We ran r2SCAN on YSc2PtGa3Ge2 (space group Amm2, no. 38) and found that its plasma frequency ωp is 3.05 eV, its root-mean-square Fermi velocity is 3.87 ×10⁵ m/s, its figure of merit ρ0λ is 22.8 ×10⁻¹⁶ Ω m², its lowest plasma frequency ωp is 2.90 eV, its largest principal plasma frequency is 3.27 eV and its resistivity–mean free path product along the best axis is 21.4 ×10⁻¹⁶ Ω m².
We ran r2SCAN on CaHfCu10 (space group Pmmm, no. 47) and found that its plasma frequency ωp is 5.08 eV, its root-mean-square Fermi velocity is 5.20 ×10⁵ m/s, its figure of merit ρ0λ is 11.0 ×10⁻¹⁶ Ω m², its lowest plasma frequency ωp is 3.86 eV, its largest principal plasma frequency is 6.68 eV and its resistivity–mean free path product along the best axis is 6.78 ×10⁻¹⁶ Ω m².